1. clean p(2×2)-reconstructed Si(100) surface with asymmetric dimers, band of the antisymmetric deformation of CH3 bonded to N (mixed with the antisymmetric deformation of CH3 bonded to C; scissor of CH2 bonded to C and N; 10 modes per cell) at the reacting site after the step Hf(NEtMe)4 → Hf(NEtMe)3* + NEtMe*, simulation cell of 1.2 nm²: r2SCAN+rVV10 (remark: not checked against measurements; this method's intensities are noisy on Si and Ge, and weak ones by twofold or more; the product may have lower forms) infrared intensity per cell for polarization perpendicular to the surface 24 km/mol